DFT results

Crystal	Symmetry	System	Functional	Remark	Result
calcium lanthanum niobium oxide (Ca2LaNbO6)	Pc	Ti-on-Nb substitution	HSE06	-	(+1/−1) defect level above the top of the valence band 1.12 eV; (+1/−1) defect level below the bottom of the conduction band 3.98 eV
CuMg2InS4	I-42m	Ni on Mg's site	DD-RSH-CAM	-	(+2/0) defect level above the top of the valence band 1.34 eV; (+2/0) defect level below the bottom of the conduction band 1.99 eV
sodium lutetium sulfide (NaLuS2)	R-3m	S monovacancy	HSE06	further charges may be stable	(+2/+1) defect level above the top of the valence band 1.83 eV; (+2/+1) defect level below the bottom of the conduction band 1.45 eV; (+1/0) defect level above the top of the valence band 2.56 eV; (+1/0) defect level below the bottom of the conduction band 0.71 eV
diamond cubic Si	Fd-3m	In on Si's site next to In on Si's site	r2SCAN	-	(0/−1) defect level above the top of the valence band 0.56 eV
ordered In1.5Al0.5O3	R-3	Sn-on-In substitution	HSE06	further charges may be stable	(+1/0) defect level above the top of the valence band 3.31 eV; (+1/0) defect level below the bottom of the conduction band 0.03 eV
magnesium palladium platinum oxide (MgPdPt2O6)	Cmmm	Fe-on-Mg substitution	HSE06	-	(+1/0) defect level above the top of the valence band 0.52 eV; (+1/0) defect level below the bottom of the conduction band 1.65 eV
Bi4In2S9	P-3c1	Pb on Bi's site, site 4d at 1/3 2/3 0.02	HSE06	-	(0/−1) defect level above the top of the valence band 0.00 eV; (0/−1) defect level below the bottom of the conduction band 1.26 eV
Bi6HfO8(PO4)2	C2	Hf-on-Bi antisite defect, 4c site (0.17, 0.5, 0.68)	DD-RSH-CAM	further charges may be stable	(+1/0) defect level above the top of the valence band 4.55 eV; (+1/0) defect level below the bottom of the conduction band 0.42 eV; (0/−1) defect level above the top of the valence band 4.66 eV; (0/−1) defect level below the bottom of the conduction band 0.31 eV
LaCuOS	P4/nmm	O monovacancy	r2SCAN with HSE06 band edges	further charges may be stable	(+2/+1) defect level above the top of the valence band 1.31 eV; (+2/+1) defect level below the bottom of the conduction band 1.58 eV; (+1/0) defect level above the top of the valence band 2.21 eV; (+1/0) defect level below the bottom of the conduction band 0.68 eV
Cu2HfTe2S	C2/m	Te vacancy, site 4i at 0.07 0 0.79	r2SCAN with HSE06 band edges	further charges may be stable	(+1/0) defect level above the top of the valence band 0.00 eV; (+1/0) defect level below the bottom of the conduction band 0.40 eV
NH4CsF2	Pnma	F self-interstitial	HSE06	-	(+1/0) defect level above the top of the valence band 2.54 eV; (+1/0) defect level below the bottom of the conduction band 5.18 eV; (0/−1) defect level above the top of the valence band 2.81 eV; (0/−1) defect level below the bottom of the conduction band 4.91 eV
ordered ZnSe0.5S0.5	P-4m2	S monovacancy	DD-RSH-CAM	-	(+2/0) defect level above the top of the valence band 1.87 eV; (+2/0) defect level below the bottom of the conduction band 1.51 eV; (0/−1) defect level above the top of the valence band 2.91 eV; (0/−1) defect level below the bottom of the conduction band 0.47 eV; (−1/−2) defect level above the top of the valence band 3.07 eV; (−1/−2) defect level below the bottom of the conduction band 0.31 eV